DFT results

Q: What does LDA give for CSi₉ in I-4, No. 82 (remark: doubtful: it includes the strain energy of another functional's geometry)?
A: The energy of formation is 0.06 eV per atom.

Q: What does LAK give for cubic Na₂MoO₄ (uniaxially strained by -0.5% along [001])?
A: The energy relative to the unstrained cell is 0.099 meV/atom and the uniaxial stress, positive in tension is -0.598 GPa.

Q: What does PBEsol give for Ni₄AlAs₃ in P-3m1, No. 164 (P-3m1 configuration, 12% heteroatomic pairs)?
A: The density of states within about 0.4 eV of the Fermi level is 0.523 states/eV per atom and the energy relative to the P-6m2 order is 16.60 meV/atom.

Q: What does revTPSS give for TiCo in R-3m, No. 166 (remark: doubtful: it includes the strain energy of another functional's geometry)?
A: The energy relative to the P-6m2 structure is -65.84 meV/atom.